gaseous GeMe2, name: dimethylgermanium / binary-encounter-Bethe (BEB) theory on G0W0 levels//ωB97X-D3(BJ) (remark: not checked against measurements; a structure keeps a stray imaginary mode) / total electron-impact ionization cross section Q_ion(10 eV): 0.450 Å² / total electron-impact ionization cross section Q_ion(12 eV): 1.18 Å² / total electron-impact ionization cross section Q_ion(15 eV): 2.42 Å² / total electron-impact ionization cross section Q_ion(20 eV): 5.06 Å² / total electron-impact ionization cross section Q_ion(30 eV): 8.41 Å² / total electron-impact ionization cross section Q_ion(50 eV): 10.6 Å²
gaseous TeEtCl, name: chloro(ethyl)tellurium / binary-encounter-Bethe (BEB) theory on G0W0 levels//ωB97X-D3(BJ) (remark: not checked against measurements) / total electron-impact ionization cross section Q_ion(10 eV): 0.595 Å² / total electron-impact ionization cross section Q_ion(12 eV): 1.40 Å² / total electron-impact ionization cross section Q_ion(15 eV): 3.48 Å² / total electron-impact ionization cross section Q_ion(20 eV): 7.06 Å² / total electron-impact ionization cross section Q_ion(30 eV): 11.7 Å² / total electron-impact ionization cross section Q_ion(50 eV): 14.8 Å²
gaseous GeH(OH), name: hydrido(hydroxo)germanium / binary-encounter-Bethe (BEB) theory on G0W0 levels//ωB97X-D3(BJ) (remark: not checked against measurements) / total electron-impact ionization cross section Q_ion(10 eV): 0.123 Å² / total electron-impact ionization cross section Q_ion(12 eV): 0.525 Å² / total electron-impact ionization cross section Q_ion(15 eV): 1.34 Å² / total electron-impact ionization cross section Q_ion(20 eV): 2.75 Å² / total electron-impact ionization cross section Q_ion(30 eV): 4.58 Å² / total electron-impact ionization cross section Q_ion(50 eV): 5.91 Å²
gaseous ZnMe(vinyl), name: methyl(vinyl)zinc / binary-encounter-Bethe (BEB) theory on G0W0 levels//ωB97X-D3(BJ) (remark: not checked against measurements) / total electron-impact ionization cross section Q_ion(10 eV): 0.0440 Å² / total electron-impact ionization cross section Q_ion(12 eV): 0.657 Å² / total electron-impact ionization cross section Q_ion(15 eV): 1.91 Å² / total electron-impact ionization cross section Q_ion(20 eV): 4.34 Å² / total electron-impact ionization cross section Q_ion(30 eV): 7.86 Å² / total electron-impact ionization cross section Q_ion(50 eV): 10.8 Å²
gaseous Mo(CO)3(PF3), name: tricarbonyl(trifluorophosphine)molybdenum / binary-encounter-Bethe (BEB) theory on G0W0 levels//ωB97X-D3(BJ) (remark: not checked against measurements) / total electron-impact ionization cross section Q_ion(10 eV): 0.762 Å² / total electron-impact ionization cross section Q_ion(12 eV): 1.69 Å² / total electron-impact ionization cross section Q_ion(15 eV): 3.02 Å² / total electron-impact ionization cross section Q_ion(20 eV): 6.64 Å² / total electron-impact ionization cross section Q_ion(30 eV): 12.9 Å² / total electron-impact ionization cross section Q_ion(50 eV): 18.7 Å²
gaseous As(SiH3), name: (silyl)arsenic / binary-encounter-Bethe (BEB) theory on G0W0 levels//ωB97X-D3(BJ) (remark: not checked against measurements) / total electron-impact ionization cross section Q_ion(10 eV): 0.166 Å² / total electron-impact ionization cross section Q_ion(12 eV): 0.985 Å² / total electron-impact ionization cross section Q_ion(15 eV): 2.57 Å² / total electron-impact ionization cross section Q_ion(20 eV): 4.94 Å² / total electron-impact ionization cross section Q_ion(30 eV): 7.81 Å² / total electron-impact ionization cross section Q_ion(50 eV): 9.23 Å²
gaseous SiCl2(OH), name: dichloro(hydroxo)silicon / binary-encounter-Bethe (BEB) theory on G0W0 levels//ωB97X-D3(BJ) (remark: not checked against measurements) / total electron-impact ionization cross section Q_ion(10 eV): 0.0801 Å² / total electron-impact ionization cross section Q_ion(12 eV): 0.272 Å² / total electron-impact ionization cross section Q_ion(15 eV): 1.47 Å² / total electron-impact ionization cross section Q_ion(20 eV): 4.14 Å² / total electron-impact ionization cross section Q_ion(30 eV): 7.84 Å² / total electron-impact ionization cross section Q_ion(50 eV): 10.9 Å²
gaseous NMe2Pr, name: N,N-dimethylpropylamine / binary-encounter-Bethe (BEB) theory on G0W0 levels//ωB97X-D3(BJ) (remark: not checked against measurements) / total electron-impact ionization cross section Q_ion(10 eV): 0.229 Å² / total electron-impact ionization cross section Q_ion(12 eV): 0.551 Å² / total electron-impact ionization cross section Q_ion(15 eV): 2.11 Å² / total electron-impact ionization cross section Q_ion(20 eV): 5.99 Å² / total electron-impact ionization cross section Q_ion(30 eV): 11.8 Å² / total electron-impact ionization cross section Q_ion(50 eV): 16.5 Å²